Calculated properties

When B4As3P (space group No. 31) is calculated with G₀W₀@r2SCAN (with r2SCAN's spin-orbit coupling added), the calculated direct QP gap (G₀W₀+SOC) is 1.95 eV and the calculated offset of the smallest direct gap above the band gap in G0W0 with SOC is 0.10 eV.
We ran G₀W₀@r2SCAN on spinel magnesium thioaluminate and found that its calculated direct QP gap (G₀W₀+SOC) is 4.31 eV and its calculated offset of the smallest direct gap above the band gap in G0W0 with SOC is 0.06 eV.
We ran G₀W₀@r2SCAN (with r2SCAN's spin-orbit coupling added) on HfAs2O7 (hafnium pyroarsenate) (space group No. 176) and found that its calculated direct QP gap (G₀W₀+SOC) is 7.59 eV and its calculated offset of the smallest direct gap above the band gap in G0W0 with SOC is 0.00 eV.
We ran G₀W₀@r2SCAN (with r2SCAN's spin-orbit coupling added) on NaBiSe2 (space group No. 166) and found that its calculated direct QP gap (G₀W₀+SOC) is 1.40 eV and its calculated offset of the smallest direct gap above the band gap in G0W0 with SOC is 0.14 eV.
We ran G₀W₀@r2SCAN (with r2SCAN's spin-orbit coupling added) on Ra2HfO4 (space group No. 55) and found that its calculated direct QP gap (G₀W₀+SOC) is 4.64 eV and its calculated offset of the smallest direct gap above the band gap in G0W0 with SOC is 0.21 eV.
We ran G₀W₀@r2SCAN (with r2SCAN's spin-orbit coupling added) on Ca4Ta2O9 (space group No. 165) and found that its calculated direct QP gap (G₀W₀+SOC) is 6.99 eV and its calculated offset of the smallest direct gap above the band gap in G0W0 with SOC is 0.00 eV.
We ran G₀W₀@r2SCAN on KScS2 (space group No. 166) and found that its calculated direct QP gap (G₀W₀+SOC) is 4.42 eV and its calculated offset of the smallest direct gap above the band gap in G0W0 with SOC is 0.91 eV.
We ran G₀W₀@r2SCAN (with r2SCAN's spin-orbit coupling added) on Sr2MgTeO6 (space group R-3m) and found that its calculated direct QP gap (G₀W₀+SOC) is 6.05 eV and its calculated offset of the smallest direct gap above the band gap in G0W0 with SOC is 0.00 eV.